DFT results

## (100)-oriented monoclinic Bi2Se3 surface (P21/m), 7.2 Å thin film
WC results
electron affinity (EA): 4.6 eV

## (010)-oriented orthorhombic NbRbS3 surface (Cmc21), 12.2 Å thin film
r²SCAN results
electron affinity (EA): 4.7 eV

## WSe2, sheet
r²SCAN results
electron affinity (EA): 3.7 eV

## RaFAt (P4/nmm), (101) surface, 8.3 Å film
HSE results
electron affinity (EA): 1.4 eV

## Pb2SeO4F2 (C2/c), (001) surface, 8.3 Å film
TM results
electron affinity (EA): 2.4 eV

## (010)-oriented imiterite Ag2HgS2 surface, 7.9 Å thin film
mTASK results
electron affinity (EA): 3.5 eV

## (10-11)-oriented trigonal Mg2O8P2Sr surface (P-3), 3.9 Å thin film
r²SCAN results
electron affinity (EA): 2.1 eV

## (11-20)-oriented rhombohedral Al2In3PSb4 surface (R3m), 8.8 Å thin film
HSE12s results
electron affinity (EA): 3.8 eV

## CaSnF6 (Fm-3m), (001) surface, 8.4 Å film
r²SCAN results
electron affinity (EA): 3.8 eV

## BaSe3 (Cmcm), (001) surface, 11.7 Å film
r²SCAN+D4 results
electron affinity (EA): 3.9 eV

## KAuSe (Cmcm), (100) surface, 9.7 Å film
r²SCAN results
electron affinity (EA): 2.3 eV

## (11-20)-oriented 2H-BaNiO3 surface, 5.6 Å thin film
optB88-vdW results
electron affinity (EA): 3.3 eV

## In2PBi (I-42d), (110) surface, 8.9 Å film
WC results
electron affinity (EA): 3.9 eV

## (010)-oriented orthorhombic Mg2RaS3 surface (Immm), 10.4 Å thin film
HSE results
electron affinity (EA): 2.2 eV

## (010)-oriented monoclinic Li3O4Ta surface (C2/m), 7.6 Å thin film
r²SCAN results
electron affinity (EA): 4.7 eV

## trigonal ClSbTe (P3m1), freestanding sheet, thickness of 3 layers
PBEsol+D3(BJ) results
remark: doubtful: the smearing may have much effect on the result
electron affinity (EA): 6.5 eV